| Crystal | Symmetry | System | Method | Cell volume per atom [Å³/atom] |
|---|---|---|---|---|
| tetragonal Fr2AsCl5 | #107 | - | r²SCAN | 36.9 |
| monoclinic Au2Ge2BiSb | #6 | +1% [001] uniaxial strain | r2SCAN+SOC | 23.0 |